| crystal | symmetry | method | result |
|---|---|---|---|
| CsEu(SeO$_{4}$)$_{2}$ | #148 | HSE06 | computed band gap 3.36 eV |
| Ba$_{2}$AuSe | #59 | r²SCAN+rVV10 | shear modulus 15.9 GPa; Young's modulus 41.4 GPa; Poisson ratio 0.30; density 6.33 g/cm³; hydrostatic bulk modulus 34.2 GPa; universal anisotropy index 1.2 |